DFT results

Formula  Case  Theory  Remark  Desorption energy of the volatile etch product [eV]
α-PdCl2 (110) surface  reaction Pd(C2H5)2* → Pd vacancy + Pd(C2H5)2(g) at a top Pd atom (originally bonded to 4 Cl), surface area of 1.55 nm² per cell  rev-vdW-DF2//r²SCAN+rVV10  not checked against measurements; a state may be metastable  2.91
m-HfO2(-111) fluorinated to 18.3 F per nm²  reaction HfH2* + 2 F* → Hf vacancy + HfH2F2(g) at a top Hf atom (originally bonded to 6 F; already out on the surface, 6.3 Å from its lattice site), 1.31 nm² cell of a rebuilt version of the surface  r²SCAN+rVV10  not checked against measurements; includes a rearrangement of the surface; the surface has many rebuilt forms, and lower ones may exist; the surface is metastable, as it has a lower form  2.85
defective α-AlF3(01-12) surface with one AlF3 added as an ad-unit  reaction Al(acnac)* + 2 F* → AlF2(acnac)(g) (acnac = 4-iminopent-2-en-2-olate) at the added Al atom (originally bonded to 5 F), surface area of 1.92 nm² per cell  rev-vdW-DF2//r²SCAN+rVV10  not checked against measurements; a state may be metastable  2.38
β-ZrF4(100) with one added ZrF4 unit  reaction ZrBr3* + F* → ZrFBr3(g) at the added Zr atom (originally bonded to 6 F), 1.54 nm² cell  rev-vdW-DF2//r²SCAN+rVV10  not checked against measurements; a state may be metastable  1.16